Calculated properties

According to DFT (r2SCAN), MnAg2SbS4 (Pmn21) has a mean Bader basin volume V_Bader of Ag of 22.2 Å^3, a mean Bader basin volume V_Bader of Mn of 13.7 Å^3, a mean Bader basin volume V_Bader of Sb of 23.4 Å^3 and a mean Bader basin volume V_Bader of S of 27.2 Å^3. According to DFT (r2SCAN), yttrium nickel germanide (Y2NiGe3) (Pmm2) has an Y 4d PDOS per atom integrated over occupied states of 2.1, an EF-referenced center of mass of the occupied Y 4d partial DOS of -2.64 eV, a Ni 3d PDOS per atom integrated over occupied states of 8.9, an EF-referenced center of mass of the occupied Ni 3d partial DOS of -2.03 eV, a Ge 4s PDOS per atom integrated over occupied states of 1.3 and an EF-referenced center of mass of the occupied Ge 4s partial DOS of -9.35 eV. According to r²SCAN+U+rVV10, Fr2AgMoCl6 (Fm-3m) has a magnitude of the Mo spin magnetic moment with spin-orbit coupling of 2.17 μB. At the DFT (r2SCAN) level, MgMn2Se3 (Immm) shows an E_above_hull of 36 meV atom⁻¹, an atomization energy per atom of 3.71 eV/atom and a mass density of 5.09 g/cm³.